TaNb2WO6 (R3, no. 146); PET-MAD-S 1.6 (machine-learned potential) (remark: doubtful: the cell and its end members may not have kept one structure); energy of mixing from Nb3WO6 and Ta3WO6 in the R3 structure: -2.183 meV/atom
Ta2NbWO6 (R3, no. 146); PET-MAD-S 1.6 (machine-learned potential) (remark: doubtful: the cell and its end members may not have kept one structure); energy of mixing from Nb3WO6 and Ta3WO6 in the R3 structure: -14.71 meV/atom